DFT results

- an O vacancy near the interface of amorphous HfO2 on amorphous InGa3Zn2O8, 1.4 Å into the amorphous InGa3Zn2O8 from interface 1, at a site bonded to 2 Ga + 1 Hf: TASK (remark: one site in one model; shallow levels aren't counted; includes a wider rearrangement of the stack; a lower structure may be missing) stable charge state across the a-InGa3Zn2O8 band gap 2 e